At the r2SCAN+rVV10 level, the (1 0 0) facet of Zr4Cd2N (space group Fd-3m, cubic) shows a vacuum work function of 3.92 eV.
According to r²SCAN, the (211) surface of Ti2TaSi2 (space group P4/mbm) (remark: on (211), next to Ta and Ti) has a DFT-r2SCAN energy of side-by-side H2O dissociation products of -3.13 eV.
According to r2SCAN+rVV10, TiSeI (space group P21/m) has a mean atomic volume of 27.1 Å³ per atom.
At the r2SCAN+rVV10 level, MgRh2Ge (space group Fm-3m, cubic) shows a theoretical density of 9.16 g/cm3, an energy relative to competing phases of -10 meV per atom, an E_coh per atom of 5.02 eV per atom and a total density of states (TDOS) at E_F of 0.26 per eV per atom.
According to r²SCAN, the (010) surface of Ba2AlGe2 (space group Ibam) has a vacuum work function of 2.53 eV.
According to r2SCAN+U, LiMn(CO3)2 (space group P-1, triclinic) has a compression modulus of 74 GPa.
At the r2SCAN+rVV10 level, Cd2PCl2 (space group P21/c) shows a theoretical density of 4.56 g/cm3, an energy relative to competing phases of 5 meV per atom and an E_coh per atom of 2.69 eV per atom.
According to r²SCAN, NaLaNi (space group P-3m1, trigonal) has a formation energy from the elements of -0.14 eV per atom.
At the RPBE level, the (3 0 1) facet of Co4Ni5 (space group I4/mmm, tetragonal) (remark: on (301), next to Co) shows a dissociative adsorption barrier of gas-phase H2O (RPBE) of 0.92 eV, a dissociation barrier of adsorbed H2O (RPBE) of 1.05 eV and a H2O dissociation TS energy (RPBE) of 0.925 eV.
At the an optimally tuned hybrid (PBE-based) level, α-strontium aluminate shows a tuned percentage of short-range HF exchange of 35.5 % and a spread of the Wannier function used for tuning of 0.96 Å².
According to r2SCAN+rVV10, MgHgCd2Te4 (space group I-4, tetragonal) has a theoretical density of 5.81 g/cm3, an energy relative to competing phases of 8 meV per atom and an E_coh per atom of 2.45 eV per atom.
At the the study of a defect (r2SCAN, against HSE06's band edges) level, an Ag dopant on a Zn site (Ag_Zn) in Zn2Mo3O8 (space group P6_3mc, hexagonal) shows a formation energy of the defect with the Fermi level at mid-gap, under growth conditions that favour it of 2.25 eV.
According to r2SCAN+U, the (10-14) facet of calcite-type iron borate (space group R-3c, rhombohedral) has a VBM depth below vacuum of 7.28 eV.
According to the study of adsorption in HSE06+D4 (starting from r2SCAN+rVV10's structures), the (1 0 -1) facet of GdAg3Br6 (space group C2, monoclinic) has an energy of adsorption of CO from the D4-corrected HSE06 hybrid functional of -0.536 eV.
According to HSEsol, Ba2TiSe4 (space group P2_1/m, monoclinic) has a magnetic moment per atom of 0.00 Bohr magnetons per atom.
At the r2SCAN+U level, an interstitial Ni atom (Ni_i) in Ba2FeUO6 (space group Fm-3m, cubic) shows a binding energy of a single interstitial Ni atom of -3.04 eV, a change in cell volume induced by one extra nickel atom of 16.6 Å3 and a Δμ_tot of the cell upon incorporation of a single Ni atom of 0.00 μ_B.